[optB88-vdW on rev-vdW-DF2 geometries] bare Cu(100) substrate, ordered monolayer of the phosphonic acid C12H27O3P (R-PO(OH)2 → RPO3H* + ½ H2, R = dodecyl) (remark: not checked against measurements; a small difference, which magnifies errors): energy change per molecule added on taking the packing density from 3.94 to 4.51 per nm² (negative if energy is released) = -4.3 eV